PBEsol on HSE06 geometries run on monoclinic HfO2 [P21/c], W on Hf's site next to a vacancy of Hf, charge -1, spin 1/2, about C1 symmetry, nucleus: O with 3 Hf at 2.05 to 2.15 Å, 2.57 Å from the atom with the most spin (remark: this charge is never the stable one) finished: ¹⁷O isotropic hyperfine coupling constant = -9.57 MHz, axial component of the ¹⁷O hyperfine tensor, (A∥ − A_iso)/2 = -18.2 MHz, ¹⁷O NQCC = -1.56 MHz, local spin population from Voronoi analysis = 0.115 electrons
DD-PBE0 on HSE06 geometries run on alpha-Al2O3 [#167], Rh substitutional on Al (RhAl), charge -1, spin 1/2, about C1 symmetry, nucleus: O with 3 Al at 1.78 to 1.93 Å and 1 Rh at 2.21 Å, 2.21 Å from the atom with the most spin finished: ¹⁷O isotropic hyperfine coupling constant = -80.2 MHz, axial component of the ¹⁷O hyperfine tensor, (A∥ − A_iso)/2 = -15.8 MHz, ¹⁷O NQCC = 2.42 MHz, local spin population from Voronoi analysis = 0.092 electrons
DD-PBE0 on HSE06 geometries run on monoclinic O2Zr, Ru substitutional on Zr (RuZr), charge 0, spin 1, about C1 symmetry, nucleus: O with 1 Ru at 1.98 Å and 2 Zr at 2.07 to 2.09 Å, 1.98 Å from the atom with the most spin finished: ¹⁷O isotropic hyperfine coupling constant = -0.71 MHz, axial component of the ¹⁷O hyperfine tensor, (A∥ − A_iso)/2 = -3.02 MHz, ¹⁷O NQCC = -4.66 MHz, local spin population from Voronoi analysis = 0.011 electrons
HSE06 run on HfSiO4 [I41/amd], F on O's site next to Ti on Hf's site, charge -1, spin 1, about Cs symmetry, nucleus: O with 1 Si at 1.60 Å, 1 Hf at 2.17 Å and 1 Ti at 2.19 Å, 2.19 Å from the atom with the most spin, mean of 2 alike finished: ¹⁷O isotropic hyperfine coupling constant = 3.13 MHz, axial component of the ¹⁷O hyperfine tensor, (A∥ − A_iso)/2 = 0.44 MHz, ¹⁷O NQCC = -2.74 MHz, quadrupolar asymmetry parameter η_Q = 0.86, local spin population from Voronoi analysis = 0.026 electrons, spin-up minus spin-down s occupation in the atom's PAW sphere = -0.001 electrons